## beta-HfMo2O8 [C2/c], (22-1) surface
DFT-r2SCAN results
remark: perhaps lowered by a distortion
E_surf: 0.66 J/m²

## rhombohedral In₃₁SbO₄₈ [R3]
r2SCANh results
calculated bandgap: 1.05 eV